Computed values

crystal; space group; functional; result
Y4Pt3In4; Pbam, orthorhombic; the learned potential PET-MAD, at its own relaxed structure and not DFT's; "equilibrium volume predicted by a machine-learned interatomic potential 22.89 Å3/atom; ML-potential energy of formation for structures optimised with the same potential -0.877 eV atom⁻¹; MLIP energy above competing phases (MLIP-relaxed structures) 181 meV per atom"
La2Ni11Sn6; R-3m, rhombohedral; r²SCAN; magnetization M 0.0 μB per atom
Sr2CuZn2As3; P63/mmc, hexagonal; HSE; formation enthalpy -0.8 eV atom⁻¹
MoH; Fm-3m; r²SCAN; volume per atom 9 Å3/atom